Simulation summary

In9AgNi5 (P31m, #157), Cd incorporated on the In sublattice (next to 1 Ag, 6 In and 4 Ni), doped with 5.56% cadmium
functional: r2SCAN
a-axis length: 7.654 Å
c lattice constant: 5.401 Å
mean dopant-site bond length (CN = 11): 2.953 Å
change in average atomic volume: -0.120 %

CoLaSrH6(110) (F-43m, #216), 5.1 Å thick film
functional: r2SCAN
total magnetic moment per atom: 0.22 μB per atom

Ge5Si2C (Pm), Sb substituting for Ge (site 3 of 5), 1 in 20
functional: HSE06
remark: doubtful: it includes the strain energy of another functional's geometry
energy of substitution: 0.37 eV

CaNbRh (P4/nmm)
functional: SOGGA
DOS near E_F (about ±0.4 eV): 0.724 states/eV per atom

CdHgZnSe3 (Cm), (010) surface, 10.5 Å film
functional: PBEsol
CBM depth below vacuum: 4.53 eV

NbW3Se8 (Imm2)
functional: r2SCAN+rVV10
a-axis length: 3.343 Å
unit-cell edge length b: 26.02 Å
c lattice constant: 5.789 Å

NiCo4Ir2 (Imm2, #44)
functional: r2SCAN
ρ_calc: 13.32 g/cm³
average nearest-neighbor distance ⟨d_NN⟩: 2.497 Å
average distance from Ni to its 12 nearest neighbors: 2.540 Å

manganese aluminum (Pm-3m, #221), Nb incorporated on the Al sublattice, site fraction 1/16
functional: r2SCAN
a-axis length: 3.045 Å
mean dopant-site bond length (CN = 8): 2.671 Å
change in average atomic volume: 1.380 %

β-Mn-type Al2Mo3C
functional: MACE-MPA-0 (machine-learned potential)
ΔH_f: -0.19 eV atom⁻¹

AlInSe2(100) (I4/mcm, #140), 4.1 Å thick film
functional: HSE06
remark: doubtful
theoretical lowest direct band-gap energy E_dir: 0.524 eV

Zn2Cu2Ca3P4 (P-3m1, #164), Si incorporated on the P sublattice (3-fold site), site fraction 1/12
functional: r2SCAN+D3(BJ)-ATM
remark: doubtful
net spin magnetic moment per cell: 0.249 μB
largest atomic spin magnetic moment: 0.025 μB

NaKGe2As2, thin (11-20)-oriented layer, thickness ≈ 8 Å, Ag substituted for the outermost Na
functional: LDA
remark: doubtful: the cells may differ in a second way, such as a distortion that only some of them made, so their differences needn't come from the stated change
E_vac − E_VBM: 3.48 eV

CdZn4O5 (I-4m2), Bi substituting for Cd, 1 in 5
functional: r2SCAN+rVV10
theoretical largest E_g near the Fermi energy: 1.225 eV
theoretical E_LUMO − E_HOMO: 0.000 eV

SnIrMnTi(110) (F-43m, #216), 8.7 Å thick film
functional: PBEsol
total magnetic moment per atom: 0.41 μB per atom

Al5RhCa (P4/mmm, #123), Ga incorporated on the Al sublattice (12-fold site), site fraction 1/20
functional: r2SCAN
a-axis length: 4.288 Å
c lattice constant: 6.886 Å
mean dopant-site bond length (CN = 12): 3.020 Å
change in average atomic volume: -0.121 %

Pt4AuZn10 (C2/m), neutral Zn interstitial, 45-atom cell
functional: HSE06
DOS near E_F (about ±0.4 eV): 0.285 states/eV per atom